Task: estimate the ωB97X-D3(BJ) result for gaseous Pt(CO)3(CNMe) (name: tricarbonyl(methyl isocyanide)platinum).
Answer: zero-point energy 1.925 eV

Task: estimate the ωB97X-D3(BJ) result for gaseous Mg(tBu)2 (name: bis(tert-butyl)magnesium).
Answer: zero-point energy 6.541 eV